First-principles data

## pristine Ru(0001), I atom (bonded to Ti, and to 3 Ru of the surface; one of 2 alike) of intact adsorbed TiI4, coverage 0.99 per nm²
PBEsol ΔSCF on r2SCAN+rVV10 geometries results
remark: not checked against measurements; partly dissociated, with a bond stretched by over 18%; at best metastable, as a reacted form is lower
core-level I 3d5/2 binding-energy shift (relative to I bonded to Ti in gaseous titanium tetraiodide, after adding the adsorbate-free surface's work function): -0.85 eV

## OH-terminated amorphous SiO<sub>2</sub> (4.1 OH nm⁻²), I atom (in I2Si; bonded to Si; one of 2 alike) of the adsorbed product of the step O-H* + O-SiI3* → (O)2SiI2* + HI (earlier: SiI4 binds at O-H and loses I as HI), coverage 0.69 per nm²
PBEsol ΔSCF on r2SCAN+rVV10 geometries results
remark: not checked against measurements; one small patch, and a learned potential made the glass; the surface is metastable, as it has a lower form; the product may have lower forms
I 3d5/2 binding energy minus that of I bonded to Si in gaseous SiI<sub>4</sub>: -0.30 eV